Computed values

rhombohedral Bi2Se3, point defect Sb_Bi, in the growth that favours it most, with chemical potentials relative to the elements of 0 eV for Sb and -0.37 eV for Bi
functional: r2SCAN+rVV10 with HSE06 band edges
remark: not converged with the cell's size; not checked against measurements
defect formation energy at the valence band maximum (q = +2): 0.82 eV

ordered Mg0.125Zn0.875Se (F-43m, no. 216), point defect F_i, an ordered alloy, in the growth that favours it most, with chemical potentials relative to the elements of -4.31 eV for F
functional: r2SCAN with HSE06 band edges
remark: a lower state may be missing; not checked against measurements
defect formation energy at the valence band maximum (q = +1): 2.03 eV
defect formation energy at the valence band maximum (q = -1): 3.00 eV
E_form (EF at midgap): 1.76 eV

zircon (ZrSiO4), point defect Cl_i, in the growth that favours it most, with chemical potentials relative to the elements of -1.2 eV for Cl
functional: r2SCAN with HSE06 band edges
remark: a lower state may be missing; an unsure finite-size correction; not checked against measurements
defect formation energy at the valence band maximum (q = +4): 0.95 eV
defect formation energy at the valence band maximum (q = +3): 1.50 eV

Ga3AlP4 (P-43m), Rh on Ga's site, an ordered alloy, in the growth that favours it most, with chemical potentials relative to the elements of -1.3 eV for Rh and -0.59 eV for Ga
functional: r2SCAN with HSE06 band edges
remark: a lower state may be missing; not checked against measurements
defect formation energy at the valence band maximum (q = +1): 1.86 eV
defect formation energy at the valence band maximum (q = 0): 2.53 eV
E_form (EF at midgap): 2.53 eV

ordered Mg0.5Zn0.5Se (P-4m2, no. 115), point defect Na_i, an ordered alloy, in the growth that favours it most, with chemical potentials relative to the elements of -1.12 eV for Na
functional: r2SCAN+rVV10 with HSE06 band edges + a hydrogenic model with r2SCAN's band mass
remark: a lower state may be missing; not checked against measurements
defect formation energy at the valence band maximum (q = 0): 2.16 eV

BiSbTe3 (P2/m), interstitial Ru, an ordered alloy, in the growth that favours it most, with chemical potentials relative to the elements of -0.92 eV for Ru
functional: r2SCAN+rVV10 with HSE06 band edges
remark: an unsure finite-size correction; a lower state may be missing; not checked against measurements
defect formation energy at the valence band maximum (q = +2): 1.88 eV
defect formation energy at the valence band maximum (q = +1): 2.19 eV
defect formation energy at the valence band maximum (q = 0): 2.61 eV
defect formation energy at the valence band maximum (q = -1): 3.17 eV
defect formation energy at the valence band maximum (q = -2): 3.47 eV
E_form (EF at midgap): 2.48 eV

rhombohedral BaTiO3 (R3m), W on Ba's site, in the growth that favours it most, with chemical potentials relative to the elements of 0 eV for W and -3.45 eV for Ba
functional: r2SCAN with HSE06 band edges
remark: not checked against measurements
defect formation energy at the valence band maximum (q = +4): -8.34 eV
defect formation energy at the valence band maximum (q = +3): -5.55 eV
defect formation energy at the valence band maximum (q = +2): -2.49 eV
E_form (EF at midgap): -0.42 eV

2H-MoSe2 (P63/mmc), Cu on Mo's site, in the growth that favours it most, with chemical potentials relative to the elements of -0.31 eV for Cu and -2.13 eV for Mo
functional: r2SCAN+rVV10 with HSE06 band edges
remark: not checked against measurements
defect formation energy at the valence band maximum (q = +1): 3.10 eV
defect formation energy at the valence band maximum (q = 0): 3.17 eV
defect formation energy at the valence band maximum (q = -1): 3.71 eV
defect formation energy at the valence band maximum (q = -2): 4.76 eV
defect formation energy at the valence band maximum (q = -3): 6.26 eV
E_form (EF at midgap): 3.01 eV

wurtzite BeO (P63mc), Pt on Be's site, in the growth that favours it most, with chemical potentials relative to the elements of 0 eV for Pt and -4.85 eV for Be
functional: r2SCAN with HSE06 band edges
remark: not converged with the cell's size; not checked against measurements
defect formation energy at the valence band maximum (q = +1): 2.70 eV
defect formation energy at the valence band maximum (q = 0): 6.25 eV
defect formation energy at the valence band maximum (q = -1): 11.02 eV
defect formation energy at the valence band maximum (q = -2): 16.91 eV
E_form (EF at midgap): 6.24 eV

ordered Hf0.5Zr0.5O2 (P-1, no. 2), point defect Mn_Hf, an ordered alloy, in the growth that favours it most, with chemical potentials relative to the elements of -4 eV for Mn and -9.21 eV for Hf
functional: r2SCAN with HSE06 band edges
remark: a lower state may be missing; not checked against measurements
defect formation energy at the valence band maximum (q = +3): 0.61 eV

rhombohedral Bi2Te3 (R-3m, no. 166), point defect Zn_Bi, in the growth that favours it most, with chemical potentials relative to the elements of -1.07 eV for Zn and -0.67 eV for Bi
functional: r2SCAN+rVV10 with HSE06 band edges
remark: not checked against measurements
defect formation energy at the valence band maximum (q = +1): 1.36 eV
defect formation energy at the valence band maximum (q = -1): 0.99 eV
E_form (EF at midgap): 0.56 eV

ordered ZnSe0.25S0.75 (P-43m, no. 215), point defect Fe_i, an ordered alloy, in the growth that favours it most, with chemical potentials relative to the elements of 0 eV for Fe
functional: r2SCAN with HSE06 band edges
remark: a lower state may be missing; not checked against measurements
defect formation energy at the valence band maximum (q = +2): -0.30 eV
defect formation energy at the valence band maximum (q = +1): 0.84 eV
defect formation energy at the valence band maximum (q = 0): 3.32 eV
defect formation energy at the valence band maximum (q = -1): 6.42 eV
defect formation energy at the valence band maximum (q = -2): 10.14 eV
E_form (EF at midgap): 2.35 eV

bixbyite Sc2O3, point defect Si_i, with the pure elements as reservoirs
functional: HSE06
remark: a lower state may be missing; not checked against measurements
defect formation energy at the valence band maximum (q = +1): 1.46 eV

ordered In0.25Al0.75P (P-43m, no. 215), point defect Sn_Al, an ordered alloy, in the growth that favours it most, with chemical potentials relative to the elements of 0 eV for Sn and -1.39 eV for Al
functional: r2SCAN with HSE06 band edges
remark: not checked against measurements
defect formation energy at the valence band maximum (q = +1): -1.13 eV
defect formation energy at the valence band maximum (q = -1): 3.85 eV
E_form (EF at midgap): 0.07 eV

ferroelectric LiNbO3 (R3c), Ca on Li's site, in the growth that favours it most, with chemical potentials relative to the elements of -3.64 eV for Ca and -1.75 eV for Li
functional: r2SCAN with HSE06 band edges
remark: not checked against measurements
defect formation energy at the valence band maximum (q = +1): -3.16 eV
E_form (EF at midgap): -0.64 eV

ordered AlSb0.75As0.25 (P-43m, no. 215), point defect Ag_Al, an ordered alloy, in the growth that favours it most, with chemical potentials relative to the elements of 0 eV for Ag and -0.48 eV for Al
functional: r2SCAN+rVV10 with HSE06 band edges
remark: not checked against measurements
defect formation energy at the valence band maximum (q = 0): 1.68 eV
defect formation energy at the valence band maximum (q = -2): 3.24 eV

YAG (Y3Al5O12), point defect Ag_Al, on the 16a site with 6 O neighbours at a mean 1.92 Å, with the pure elements as reservoirs
functional: HSE06
remark: not checked against measurements
defect formation energy at the valence band maximum (q = -2): 16.09 eV

InAlP2 (P-4m2), Y on Al's site, in the growth that favours it most, with chemical potentials relative to the elements of -3.71 eV for Y and -1.45 eV for Al
functional: r2SCAN with HSE06 band edges
remark: not checked against measurements
defect formation energy at the valence band maximum (q = 0): 1.75 eV
E_form (EF at midgap): 1.75 eV

rhombohedral MoS2, point defect Pb_Mo, in the growth that favours it most, with chemical potentials relative to the elements of -1.34 eV for Pb and -2.97 eV for Mo
functional: r2SCAN+rVV10 with HSE06 band edges
remark: not checked against measurements
defect formation energy at the valence band maximum (q = 0): 5.22 eV
defect formation energy at the valence band maximum (q = -1): 5.63 eV
defect formation energy at the valence band maximum (q = -2): 6.52 eV
defect formation energy at the valence band maximum (q = -3): 8.28 eV
E_form (EF at midgap): 4.92 eV

ordered Mg0.5Zn0.5O (Pmc21, no. 26), point defect H_O, an ordered alloy, on the 2a site with 2 Mg + 2 Zn neighbours at a mean 1.98 Å, in the growth that favours it most, with chemical potentials relative to the elements of -0.71 eV for H and -3.28 eV for O
functional: r2SCAN with HSE06 band edges
remark: the host itself is unstable; the chemical potentials are unsure; not checked against measurements
defect formation energy at the valence band maximum (q = +1): -0.98 eV
E_form (EF at midgap): 0.96 eV

Bi3SbTe6 (R-3m, no. 166), point defect C_Te, an ordered alloy, on the 6c site with 3 Bi neighbours at a mean 3.07 Å, in the growth that favours it most, with chemical potentials relative to the elements of 0 eV for C and -0.22 eV for Te
functional: r2SCAN+rVV10 with HSE06 band edges
remark: a lower state may be missing; not checked against measurements
defect formation energy at the valence band maximum (q = -1): 4.92 eV
defect formation energy at the valence band maximum (q = -2): 5.20 eV
E_form (EF at midgap): 4.50 eV